crystal  space group  functional  states at the Fermi level [per eV per atom]
Ti6Ni5Rh  C2/m  r2SCAN  0.96